Calculated properties

compound; system; theory; remark; result
clean (110) surface of molybdenum; "band of the up-and-down vibration of H bonded to three Mo (mixed with the in-plane vibration of H bonded to three Mo; one mode per cell) at the reacting site after the step SiHMe3 → SiMe3* + H*, 1.1 nm² cell"; DFT (PBEsol); "not checked against measurements; the product may have lower forms"; infrared band strength per cell for out-of-plane polarisation 0.2 km/mol
(0001) surface of α-Al2O3, hydroxylated with 15.3 bridging OH per nm²; reaction O-H* + Al(OMe)3 → O-Al(OMe)2* + MeOH (first ligand exchange), 1.37 nm² cell; HSE06-D3(BJ)//r2SCAN+rVV10; -; lowest unoccupied eigenvalue of the final-state slab (E_vac = 0, any gas-phase product removed) -0.91 eV
a Si dangling bond (backed by one Ge, one O and one Si) near the interface of HfO2/SiO2 on Si0.5Ge0.5(001) strained to Si; 0.7 Å into the Si0.5Ge0.5 from interface 1, the upper (001) face of Si0.5Ge0.5 against SiO2, total charge 0, reaction: Si-H → H in one of that atom's back bonds; r2SCAN meta-GGA; "one path at one site in one model; the same calculation in HSE06 missed its lab check"; forward reaction barrier 2.11 eV
a-InGaZnO4 with 6.9 surface OH sites per nm²; "band of the bend of OH bonded to Ga and In (mixed with the Si-O stretch of O bonded to Ga and Si; one mode per cell) at the reacting site after the step O-H* + O-SiH3* → (O)2SiH2* + H2 (earlier: SiH3(NiPr2) binds at O-H and loses NiPr2 as HNiPr2), 1.2 nm² cell"; r2SCAN+rVV10; "such values missed their lab check in r2SCAN+rVV10; one small patch, and a learned potential made the glass; the product may have lower forms"; harmonic frequency 958 cm-1